Computed values

MgF2 (space group Pbcn), neutral Mg-site vacancy, Mg-rich by r2SCAN meta-GGA → ΔEf 14.24 eV
In7GaP8 (space group F-43m), neutral P vacancy, site 16e at 0.88 0.88 0.88, P-rich by r2SCAN+rVV10 → ΔEf 2.91 eV
SrPd5 (space group P6/mmm), neutral Sr-site vacancy, Sr-rich by r2SCAN meta-GGA → ΔEf 4.93 eV
Hf3AlN (space group Cmcm), neutral Hf vacancy, site 8f at 0 0.37 0.04, Hf-rich by r2SCAN meta-GGA → ΔEf 3.44 eV
YMn2SiN (space group Cmcm), neutral Si vacancy, Si-rich by r2SCAN meta-GGA → ΔEf 2.72 eV
Sr2Sn (space group Pnma), neutral Sr vacancy, site 4c at 0.15 0.25 0.57, Sr-rich by r2SCAN meta-GGA → ΔEf 2.26 eV
Hf3Ge2 (space group P4/mbm), neutral Hf-site vacancy, lattice site 2a (0 0 0), μ_Hf at the Hf-rich limit by r2SCAN meta-GGA → ΔEf 3.15 eV
GdNbO4 (space group C2/c), neutral O-site vacancy, Wyckoff site 8f, x = 0.24, y = 0.47, z = 0.2, O-rich chemical potential by r2SCAN meta-GGA → ΔEf 6.08 eV
WMn2B4 (space group Immm), neutral W-site vacancy, W-rich by r2SCAN meta-GGA → ΔEf 0.24 eV
α-La2W2O9, neutral La-site vacancy, 2i, frac. coords. 0.34 0.85 0.74, μ_La at the La-rich limit by r2SCAN meta-GGA → ΔEf 13.45 eV
ordered CdTe0.5Se0.5 (space group P3m1), neutral Se-site vacancy, Se-rich by r2SCAN+rVV10 → ΔEf 3.00 eV
L12 Mn3Ir (space group Pm-3m), neutral Ir-site vacancy, Ir-rich by r2SCAN meta-GGA → ΔEf 2.99 eV
SnS (space group Cmcm), neutral Sn-site vacancy, Sn-rich by r2SCAN+rVV10 → ΔEf 1.83 eV
NaHSO4 (space group P2_1/c), neutral H-site vacancy, H-rich by r2SCAN meta-GGA → ΔEf 2.74 eV
NaCl-type MgSe, neutral Mg-site vacancy, Mg-rich by r2SCAN meta-GGA → ΔEf 4.87 eV
La3Cu3Bi4 (space group I-43d), neutral La-site vacancy, La-rich by r2SCAN+rVV10 → ΔEf 4.81 eV